1. GaN [P6<sub>3</sub>mc], ordered substitutional alloy with In occupying 1/6 of the Ga sites, hexagonal wurtzite, P31m-symmetric Ga<sub>5</sub>InN<sub>6</sub> cell with no net charge, stretched along [0001], free of lateral and shear stress: DFT-r2SCAN Ga-N bond length (most elongated bond of this type) under a tensile strain of 0% 1.967 Å, Ga-N bond length (most elongated bond of this type) under a tensile strain of 1% 1.979 Å, Ga-N bond length (most elongated bond of this type) under a tensile strain of 2.5% 1.999 Å, Ga-N bond length (most elongated bond of this type) under a tensile strain of 5% 2.039 Å, Ga-N bond length (most elongated bond of this type) under a tensile strain of 7.5% 2.090 Å, Ga-N bond length (most elongated bond of this type) under a tensile strain of 10% 2.155 Å